At the r²SCAN+rVV10 level, the (20-1) surface of AlPO4 (space group P21) shows a surface formation energy of 1.44 J/m2.

Experimentally, InSn (phase not stated) has a band gap of 0 eV (a metal, no gap). According to r²SCAN, InSn (space group P63/mmc) has a computed band gap E_g of 0.00 eV.

At the r²SCAN level, the (041) surface of Ca3Ni2Ga3 (space group Cmcm) (no spin) shows a surface formation energy of 0.80 J/m2.

At the r²SCAN+rVV10 level, CaPb3Se3S (space group Pm-3m) shows a shear elastic modulus of 31 GPa and a Young modulus of 79 GPa.

According to r²SCAN+rVV10, Ag2CdSiTe4 (space group I-42m) (temperature: 300) has a r2SCAN BTE lattice thermal conductivity along c at room temperature of 0.61 W/(m·K).

According to r²SCAN, Ba4SrO4 (space group I4/m) has a V/N of 23.8 A^3/atom.

At the r²SCAN level, BiAsO3 (space group Cc) shows a r2SCAN electronic dielectric constant of 4.74.

According to Boltzmann equation in r²SCAN+U, CuCdPt2O6 (space group Cmmm) (temperature: 300) has a mean phonon Γ/ω at room temperature (r2SCAN+U BTE) of 0.65 % and a wave-like tunneling fraction of the lattice thermal conductivity at room temperature from the Boltzmann transport equation with r2SCAN+U of 0.55 %.

According to HSE, Pb12Bi2Se15 (space group R-3m) has a computed E_g^dir of 0.65 eV.

At the r²SCAN+rVV10, for the best-conducting or the mean polarisation level, ThTe2S (space group Cmcm) (remark: above a zero of ε1 at 3.30 eV that is too damped to count) shows a lowest plasmon energy (best-conducting or mean polarization) of 16.85 eV.

According to r²SCAN, CaLaC4 (space group I41/amd) has a minimum plasma energy over polarizations of 3.04 eV, a second-largest principal plasma energy ħω_p as a fraction of the largest of 1, a solar-weighted absorptance of a planar surface of 46 %, a luminous transmittance in daylight (200 nm film) of 29 %, a plasmonic quality factor −ε_1/ε_2 at 555 nm of 0.00 and a reflectivity at 555 nm of 18 %.

According to HSE, ScHO (space group P21/c) has a computed band gap E_g of 4.76 eV.

According to r²SCAN, LaPd4Au (space group F-43m) has a V/N of 18.3 A^3/atom.

According to r²SCAN+rVV10, the (0001) surface of NaPbP (space group P63mc) (remark: may be polar) has a surface formation energy of 0.44 J/m2.

In the lab, BaSe2 (ThC2 type, C2/c) shows a density of 4.94 g/cm³ (X-ray diffraction). According to r²SCAN+rVV10, BaSe2 (space group C2221) has a ρ_calc of 4.96 g/cm³, a formation energy ΔE_cp relative to the most competing phases of 11 meV atom⁻¹ and a cohesive energy per atom of 4.18 eV/atom.

At the r²SCAN level, CrIrTeO6 (space group P42nm) (temperature: 300) (remark: without scattering by spins) shows a max. principal κ_L (300 K, BTE, r2SCAN) of 22.47 W/(m·K), an average LTC at room temperature excluding isotope scattering, from r2SCAN Boltzmann transport calculations of 19.47 W/(m·K), a κ_L along a at room temperature (BTE, r2SCAN) of 17.68 W/(m·K), a lattice thermal cond. κ_latt ∥ b (T = 300 K, r2SCAN, Boltzmann eq.) of 17.68 W/(m·K) and a r2SCAN BTE lattice thermal conductivity along c at room temperature of 22.47 W/(m·K).

According to r²SCAN, TbPoF (space group P213) has a ρ_calc of 9.14 g/cm³ and a formation energy ΔE_cp relative to the most competing phases of 105 meV atom⁻¹.

According to HSE, Bi2GeS4 (space group R-3m) has a computed E_g^dir of 1.22 eV.

According to r²SCAN, LaSiAsP2 (space group Pna21) has a V/N of 22.8 A^3/atom.

In the lab, B4C (R-3m) shows a bulk modulus of 248 GPa. According to r²SCAN, B4C (space group Cm) has a K_0 of 246 GPa.

At the r²SCAN level, BaNdNbVO6 (space group P-421m) shows a V/N of 12.8 A^3/atom.

At the r²SCAN level, HoAu (space group Cmcm) shows an enthalpy of formation of -1.00 eV/atom.

According to HSE06+D3, AgZnAuSiTe4 (space group I-4) has an enthalpy of formation of -0.16 eV/atom.

According to Boltzmann equation in r²SCAN, CaMgO2 (space group R-3m) (temperature: 300, grain: 20) has an average lattice thermal conductivity at room temperature from the Boltzmann transport equation with r2SCAN of 14.79 W/(m·K), a lattice thermal conductivity along the least conductive direction at room temperature (BTE, r2SCAN) of 14.05 W/(m·K), a highest-to-lowest directional ratio of lattice thermal conductivity κ_l at room temperature obtained by solving the BTE with r2SCAN force constants of 1.16, a r2SCAN Boltzmann-equation mean phonon linewidth relative to frequency at room temperature of 1.76 %, a coherence fraction κ_C/(κ_P + κ_C) at room temperature from r2SCAN BTE calculations of 1.99 % and an isotropically averaged lattice contribution to the thermal conductivity for a crystallite size of 20 nm at room temperature (DFT, r2SCAN) of 7.4 W/(m·K).

At the r²SCAN level, Ta2NbB2 (space group Cmmm) shows a signed spin polarisation of the current (majority +, minority −) of 0.00 %, a ħω_p (minimum over directions) of 3.72 eV, a free-carrier plasma frequency along the direction where it is highest of 5.59 eV, a resistivity × mean free path (ρλ) of 12.9 10⁻¹⁶ Ω m², a minimum ρλ over the transport axes of 9.3 10⁻¹⁶ Ω m² and a product of bulk resistivity and mean free path along the least favourable axis of 22.5 10⁻¹⁶ Ω m².

At the r²SCAN level, the (110) surface of ZnBe3Te4 (space group I-42m) shows a surface formation energy of 0.40 J/m2.

At the r²SCAN+rVV10 level, NaCu3S2 (space group P-3m1) shows a computed band gap E_g of 0.88 eV.

According to r²SCAN+rVV10, VO(OH) (space group R3m) has a V/N of 8.9 A^3/atom.

According to phonons alone in PBEsol, with the spins held in order, at 300 K, VMn2Co3Ge3 (space group Amm2) (remark: relaxed again to an a axis 8% shorter than its try's) has a phonon-limited electrical resistivity at room temperature of 155.81 μΩ cm and an electron MFP for e-ph scattering ℓ_e-ph(300 K) of 2.2 nm.

At the r²SCAN, with independent particles level, Re4Co3Ru (space group P-6m2) shows an imaginary part of the film's refractive index at 248 nm of 3.55 and a film refractive index at 248 nm of 1.64.

At the Boltzmann equation in the hybrid HSE06 level, Ba3Al2ThO8 (space group P21) (temperature: 600) shows an orientation-averaged phonon thermal conductivity at 600 K calculated with the HSE06 hybrid functional of 1.02 W/(m·K), a κ_L along the lowest-κ direction at 600 K (HSE06, BTE) of 0.91 W/(m·K), a κ_ph anisotropy ratio (max/min, 600 K, HSE06-BTE) of 1.28, an average phonon linewidth-to-frequency ratio at 600 K from the Boltzmann transport equation with HSE06 of 7.95 % and an off-diagonal share of the lattice thermal conductivity at 600 K in an HSE06 BTE calculation of 55.55 %.

At the r²SCAN+U level, Mg7NiO8 (space group R-3m) (temperature: 300) shows a four-phonon scattering fraction for heat-carrying modes at room temperature from the Boltzmann transport equation with r2SCAN+U of 8.4 %, a r2SCAN+U BTE phonon MFP at 50% thermal conductivity accumulation at room temperature of 22.0 nm and a Δκ_lat/κ_lat on full isotopic enrichment of every element (r2SCAN+U, 300 K) of 9.0 %.